HISS run on a Si dangling bond (backed by two O and one Si) with added S near the interface of SiO2 on Si(001) (model 2), 0.9 Å into the amorphous SiO2 from interface 1 (remark: one site in one model; one charge is only metastable; a lower structure may be missing; the passivant also bonds to other atoms; includes a wider rearrangement of the stack; its rebonding leaves an atom further out short of a bond; the same calculation in HSE06 missed its lab check) finished: Et − Ev (+1/0), Si = -1.46 eV